Calculated properties

Within r²SCAN, AlGa3BAs5 (R3m) is found to have a calculated density of 4.911 g/cc, an average nearest-neighbor distance of 2.339 Å, a unit-cell parameter a of 3.895 Å, a unit-cell parameter c of 48.00 Å and a first-shell ⟨d⟩ at the As site of 2.387 Å. TaBS (R-3m) was studied in r²SCAN, where its DOS within ~0.2 eV of E_F equals 0.153 states/eV per atom. AlIn2NAs2 (P3m1) was studied in PET-OMAD-S (machine-learned potential), where its heat of formation equals -0.06 eV/atom. Within MACE-MPA-0 (machine-learned potential), PbSnSSe (P2/m) is found to have a lowest q = 0 optical phonon frequency ν_opt (minus sign if imaginary) of -73.45 cm⁻¹.